Computed values

crystal	symmetry	system	functional	result
CaRu$_{2}$GeAs	#107	-	r2SCAN+rVV10	electronic density of states near the Fermi level (within about 0.2 eV) 0.516 states/eV per atom
PdAg$_{2}$GaF$_{6}$(1 1 0) slab	#2	6.5 Å film	r2SCAN+SOC	electronic density of states near the Fermi level (within about 0.2 eV) 0.396 states/eV per atom
MnNi2Al3	-	(110) film, about 8 Å thick, with Zn for the outermost Al	HSE06	electronic density of states near the Fermi level (within about 0.2 eV) 0.293 states/eV per atom; maximum atom-resolved spin moment 4.155 μB
CeNi$_{2}$P$_{2}$(1 0 0) slab	#139	5.8 Å film	HSE06	electronic density of states near the Fermi level (within about 0.2 eV) 0.355 states/eV per atom
YbRu2Ge2	I4/mmm	-	HSEsol	electronic density of states near the Fermi level (within about 0.2 eV) 0.300 states/eV per atom
Zr$_{4}$NiGe(1 0 0) slab	#97	13.0 Å film	MS1	electronic density of states near the Fermi level (within about 0.2 eV) 1.172 states/eV per atom
TiV$_{2}$Mo(1 1 0) slab	#225	8.6 Å film	LDA	electronic density of states near the Fermi level (within about 0.2 eV) 1.677 states/eV per atom
TiPt$_{2}$(0 1 0) slab	#71	11.3 Å film	HSE03+SOC	electronic density of states near the Fermi level (within about 0.2 eV) 0.647 states/eV per atom
Fe$_{3}$Ga$_{2}$(10$\bar{1}$1) slab	#166	10.1 Å film	PBEsol	electronic density of states near the Fermi level (within about 0.2 eV) 0.776 states/eV per atom; spin polarisation near the Fermi level -34.97 %; maximum atom-resolved spin moment 2.679 μB
Mg5La4Y	P4/mmm	-	vdW-DF2	electronic density of states near the Fermi level (within about 0.2 eV) 1.149 states/eV per atom
Ba2MgSn6	P-3m1	(11-20) surface, 13.9 Å film	HSE06	electronic density of states near the Fermi level (within about 0.2 eV) 0.344 states/eV per atom
Cu$_{2}$ZnAl$_{2}$(1 0 0) slab	#59	6.1 Å film	PBEsol	electronic density of states near the Fermi level (within about 0.2 eV) 0.362 states/eV per atom
MoRuGe	P-6m2	(11-20) surface, 10.5 Å film	optPBE-vdW	electronic density of states near the Fermi level (within about 0.2 eV) 0.759 states/eV per atom
Zr$_{2}$Sn(1 1 0) slab	#139	13.1 Å film	GAM	electronic density of states near the Fermi level (within about 0.2 eV) 1.279 states/eV per atom
Zr$_{2}$TaFe	-	(110) slab, about 9 Å thick	BLYP	electronic density of states near the Fermi level (within about 0.2 eV) 0.940 states/eV per atom; spin polarisation near the Fermi level -2.33 %
CaPt2GeSi	P4/nmm	(100) surface, 12.7 Å film	HSE06	electronic density of states near the Fermi level (within about 0.2 eV) 0.282 states/eV per atom
V$_{2}$Pd$_{5}$(1 1 0) slab	#15	8.7 Å film	HSE06	electronic density of states near the Fermi level (within about 0.2 eV) 0.297 states/eV per atom; spin polarisation near the Fermi level 10.77 %; maximum atom-resolved spin moment 2.286 μB
HfIrGe	Pnma	(100) surface, 9.7 Å film	BEEF-vdW	electronic density of states near the Fermi level (within about 0.2 eV) 0.487 states/eV per atom
Sc$_{5}$HfZn$_{6}$(0 1 0) slab	#65	20.9 Å film	r2SCAN+SOC	electronic density of states near the Fermi level (within about 0.2 eV) 0.937 states/eV per atom
FePt$_{2}$(0 0 1) slab	#139	11.3 Å film	r2SCAN	electronic density of states near the Fermi level (within about 0.2 eV) 0.613 states/eV per atom; spin polarisation near the Fermi level -40.29 %; maximum atom-resolved spin moment 3.385 μB; orbital part of the moment on the most strongly magnetic element 0.029 μB
ScHfN$_{2}$(1 1 0) slab	#123	6.7 Å film	LDA	electronic density of states near the Fermi level (within about 0.2 eV) 0.212 states/eV per atom
CoWP$_{2}$(11$\bar{2}$0) slab	#194	8.2 Å film	N12	electronic density of states near the Fermi level (within about 0.2 eV) 0.672 states/eV per atom
BaIrPdIn$_{2}$	#129	-	HSEsol+SOC	electronic density of states near the Fermi level (within about 0.2 eV) 0.473 states/eV per atom
Co$_{4}$Ni(1 0 0) slab	#12	7.1 Å film	vdW-DF2	electronic density of states near the Fermi level (within about 0.2 eV) 1.099 states/eV per atom; spin polarisation near the Fermi level -73.76 %; maximum atom-resolved spin moment 1.840 μB